First-principles data

We ran one-shot HSE06 on r²SCAN+rVV10 orbitals and geometries on a free-standing (101) film of 6 cation layers cut from rutile (P42/mnm) TiO2 (in-plane lattice relaxed, with areas as cut, bare) (remark: not checked against measurements; one-shot gaps come out too wide in this compound; the k-mesh can miss a band edge) and found that its electron affinity (from the bulk band edge, mean of both faces) is 3.77 eV.